crystal, symmetry, functional, magnetization M [μ_B/atom]
CrS, No. 194, PBEsol+SOC, 0.00